- Ta3Ga2 [P4/mbm], (211) surface, ending in half a plane of Ta over Ta and 2 Ga: r2SCAN outward displacement of the outermost Ta atoms relative to the slab centre -0.46 Å
- NaPb₂IO₆ (100) [P2₁/c, No. 14], top layer a half layer of Na, then O: r2SCAN outward displacement of the outermost Na atoms relative to the slab centre -0.27 Å
- Mg2Rh [I4/mmm], (101) surface, ending in half a plane of Rh over Mg: r2SCAN outward displacement of the outermost Rh atoms relative to the slab centre -0.38 Å
- SrLaBi2S6 [P21/c], (001) surface, ending in Bi (out of BiS) over S, S (out of BiS) and Sr: r²SCAN+rVV10 outward displacement of the outermost Bi atoms relative to the slab centre 0.06 Å
- LaTe₂ (001) [P4/nmm, No. 129], top layer Te, then La: r²SCAN+rVV10 outward displacement of the outermost Te atoms relative to the slab centre 0.09 Å
- MnAu₂ (001) [I4/mmm, No. 139], top layer Au, then Mn: r2SCAN outward displacement of the outermost Au atoms relative to the slab centre 0.02 Å
- La₃Pd₄Zn₄ (001) [Immm, No. 71], top layer Pd, then 2 Zn: r2SCAN outward displacement of the outermost Pd atoms relative to the slab centre -0.32 Å
- MnCoGa₂ (001) [P4/mmm, No. 123], top layer a half layer of Mn, then Ga: r2SCAN outward displacement of the outermost Mn atoms relative to the slab centre -0.17 Å
- LaTi₂O₅ (011) [Pmmn, No. 59], top layer O, then La: r2SCAN outward displacement of the outermost O atoms relative to the slab centre -0.27 Å
- La₃Si₃Cl₂ (512̄) [C2/m, No. 12], top layer SiCl, then La₂Si₂Cl: r²SCAN+rVV10 outward displacement of the outermost Si atoms relative to the slab centre 0.01 Å, outward displacement of the outermost Cl atoms relative to the slab centre 0.09 Å
- orthorhombic SrHfO₃ (100) [Pnma, No. 62], top layer 2 O, then SrO: r2SCAN outward displacement of the outermost O atoms relative to the slab centre -0.34 Å
- CaFe₅O₇ (110) [Cmcm, No. 63], top layer a half layer of O, then a half layer of Fe, a half layer of O and 2 O: r²SCAN+U outward displacement of the outermost O atoms relative to the slab centre -0.47 Å
- Al₄Sb₃As (100) [P4̄3m, No. 215], top layer a half layer of Sb, then 2 Al: r²SCAN+rVV10 outward displacement of the outermost Sb atoms relative to the slab centre 0.08 Å
- ZrPdSb (210) [Pnma, No. 62], top layer Sb, then Zr: r2SCAN outward displacement of the outermost Sb atoms relative to the slab centre 0.07 Å
- LaZnSn [P63/mmc], (10-10) surface, ending in 0.5 La (out of 2 La) over Zn (out of ZnSn), Sn (out of ZnSn), 1.5 La (out of 2 La) and ZnSn: r2SCAN outward displacement of the outermost La atoms relative to the slab centre -0.24 Å
- Lu₂MoO₆ (102) [I4̄2m, No. 121], top layer O (out of LuO₂), then LuO (out of LuO₂) and MoO₂: r2SCAN outward displacement of the outermost O atoms relative to the slab centre -0.33 Å